rev-vdW-DF2 predicts that an adlayer of CH3 on Ir(100) (1.19 nm² cell) (remark: at best metastable in rev-vdW-DF2; a forced packing, past saturation) has a mean adsorption energy per adsorbate (negative if bound) (13.4 per nm²) of -1.26 eV.

r2SCAN+rVV10//rev-vdW-DF2 predicts that NO(ads) on RuAl(110), mixed Al–Ru termination (1.01 nm² of surface per periodic cell) (remark: not checked against measurements; lies above a mixture of thinner and denser layers in rev-vdW-DF2; the slab's lower magnetic state isn't used) has a mean adsorption energy per adsorbate (negative if bound) (14.8 per nm²) of -1.81 eV.